{"compound": "SiO2 on the polar faces of 4H-SiC", "system": "C atom (bonded to 1 C at 1.47 Å and 3 Si at 1.70 to 1.97 Å; bonded to the added C; 5.5 Å into the 4H-SiC from the interface at the Si face (0001) of 4H-SiC) at interstitial C (charge -2; 6.6 Å into the 4H-SiC from the interface at the Si face (0001) of 4H-SiC) in a stack", "method": "HSE", "remark": "one small model of the interface", "ground-state intrinsic atomic orbital charge q_IAO of C [e]": -0.98}